| crystal | space group | case | theory | remark | defect formation energy [eV] |
|---|---|---|---|---|---|
| Ba4Ga3Ge | Pmm2, #25 | neutral Ge on the Ga site (site 2 of 3), 32-atom cell, from the pure elements | SOGGA11 | doubtful: it includes the strain energy of another functional's geometry | -0.64 |
| Al3Co | Cmcm, #63 | neutral Al on the Co site, 24-atom cell, Al-rich | r²SCAN | - | 0.94 |